DFT results

LDA predicts that trigonal Pt$_3$Se$_4$Te$_2$ in P3m1 (biaxially strained by +2% in the (0001) plane, cell otherwise fixed) has an electronic DOS in a window of about ±0.2 eV centered on the Fermi energy of 0.353 states/eV per atom. PBE gives monoclinic Ti$_2$IrPtSi$_4$ (titanium iridium platinum silicide) in Pm an electronic DOS in a window of about ±0.2 eV centered on the Fermi energy of 0.460 states/eV per atom. PBE+D3(BJ) predicts that rhombohedral Au-In-Sn compound Au$_2$In$_3$Sn in R3m has an electronic DOS in a window of about ±0.2 eV centered on the Fermi energy of 0.357 states/eV per atom. PBEsol+SOC predicts that ZrPtGe2 in Pmn21 has an electronic DOS in a window of about ±0.2 eV centered on the Fermi energy of 0.415 states/eV per atom.